Calculated properties

Crystal & Case & Functional & Remark & Result \\
\hline
regular germanium-germanium bond near the interface of GeO₂ with (001) germanium (structural model 2) & 0.0 Å into the Ge from interface 1, total charge +1, reaction: Ge-H-Ge → Ge-Ge + H on a nearby anion & HSE06 & one path at one site in one model; not checked against measurements & forward barrier 1.37 eV \\
oxygen vacancy near the interface of nitridation-treated SiO₂ on the polar surfaces of 4H-SiC & 0.4 Å into the amorphous SiO2 from interface 1, the Si face, (0001), of 4H-SiC against nitrided SiO2, total charge 0, reaction: Si-Si + HCl → Si-Cl + H-Si & HSE06 & one path at one site in one model; may include a change elsewhere in the stack; not checked against measurements & forward barrier 0.86 eV; reverse barrier 1.85 eV; reaction energy (final less initial state) -0.99 eV \\